DFT results

r2SCAN+D3(BJ)-ATM run on K3AgC4N4 in R3c finished: enthalpy of formation = -0.27 eV/atom
WC run on trigonal Ga₂AlPAs₂ in P3m1, (0001)-plane biaxial strain: +1.5%, cell clamped out of plane finished: theoretical smallest valence-to-conduction band gap at the same k-point = 0.778 eV
HSE06 run on ZnAsP in I212121 finished: lowest zone-center optical phonon frequency (negative if imaginary) = 85.49 cm-1
rVV10 run on W2O2I5Br3 in P1 finished: compression modulus = 30 GPa
r2SCAN+rVV10 run on graphite (C) in P6₃/mmc, uniaxial [11̄00] strain of +1% finished: a-axis length = 2.473 Å, length of lattice vector c = 6.680 Å, density ρ = 2.269 g/cm³, average nearest-neighbor distance ⟨dNN⟩ = 1.421 Å, shortest C nearest-neighbour distance = 1.421 Å, distance from C to its farthest first-shell neighbor = 1.430 Å; vs measured: unstrained C (graphite, P63/mmc): a = 2.456, c = 6.706 Å; unstrained C (hexagonal, P63/mmc): density 2.26 g/cm³ (293 K)
PBEsol run on Sr4Zn3HgAs4 in P1 (remark: without LO-TO splitting) finished: highest optical phonon frequency at Γ = 193 cm-1
HSE06 run on PbGeSi6 in R3m finished: theoretical band gap Eg = 0.26 eV
PBEsol run on trigonal Be₆S₅O in P31m, biaxially strained by +1.6% in the (0001) plane finished: strain energy Es = 4.988 meV atom⁻¹, average in-plane normal stress (+ tensile, − compressive) = 3.905 GPa
HSE06 run on rhombohedral AuGaSe₂ in R3̄m, in the AuAlSe₂ lattice finished: theoretical band gap Eg = 0.90 eV
r2SCAN run on rhombohedral Sc₂AuAl₃ in R3̄m finished: phonon resistivity ρph perpendicular to c at T = 300 K = 22.54 μΩ·cm, ρph(300 K) along c = 14.63 μΩ·cm, dimensionless electron–phonon coupling λel-ph = 0.381, electronic mean free path ℓ at 300 K = 5.816 nm
PBEsol run on monoclinic CuAgB₂S₂Se₂ in C2 finished: V/N = 16.1 A^3/atom
PET-OMAD-S (machine-learned potential) run on CuIn2AsS2 in I-4m2 finished: compression modulus = 64 GPa
HSE06 run on tetragonal MgCu₂SnTe₄ in I4̄2m finished: theoretical smallest valence-to-conduction band gap at the same k-point = 0.984 eV, hole effective mass (harmonic mean over directions) = 0.223 m0
DD-RSH-CAM run on orthorhombic Al₃BP₃As in Pmm2, biaxially strained by +0.75% in the (001) plane finished: theoretical smallest valence-to-conduction band gap at the same k-point = 1.585 eV
rev-vdW-DF2 run on tetragonal Mo₃Ru₂Cu₃ in P4̄m2 finished: electronic density of states near the Fermi level (within about 0.2 eV) = 0.827 states/eV per atom
r2SCAN+D4 run on cubic BaMg₃O₄ in Pm3̄m (remark: doubtful: the cell and its end members may not have kept one structure) finished: mixing energy relative to MgO and BaO in the Fm3̄m structure = 735.5 meV atom⁻¹